Calculated properties

Ag2Se in Pnma, valence-band holes
functional: r2SCAN with spin–orbit coupling
remark: The undoped crystal's own electrons and holes change the coefficient by 10 μV/K or more up to 10¹⁹ per cm³ at 300 K, up to 10²⁰ at 600 K and up to 10²⁰ at 900 K, and the second set's often at heavier doping and lower temperature too. Those values hang on the gap, and on giving electrons and holes the same relaxation time. r2SCAN usually makes a gap too narrow. HSE06 gives these bands a gap of 0.28 eV
maximum power factor divided by relaxation time at 300 K: 28 ×10¹⁰ W/(m K² s)
maximum power factor divided by relaxation time at 600 K: 59 ×10¹⁰ W/(m K² s)
maximum power factor divided by relaxation time at 900 K: 81 ×10¹⁰ W/(m K² s)

MgNi2P in Pnma
functional: DFT (r2SCAN)
root mean square displacement (RMSD) of Mg along the crystallographic a axis at 298 K: 0.084 Å
root mean square displacement (RMSD) of Mg along the crystallographic b axis at 298 K: 0.099 Å
r.m.s. amplitude of thermal vibration of Mg along the c-axis at T = 298 K: 0.083 Å
root mean square displacement (RMSD) of Ni along the crystallographic a axis at 298 K: 0.081 Å
root mean square displacement (RMSD) of Ni along the crystallographic b axis at 298 K: 0.066 Å
r.m.s. amplitude of thermal vibration of Ni along the c-axis at T = 298 K: 0.089 Å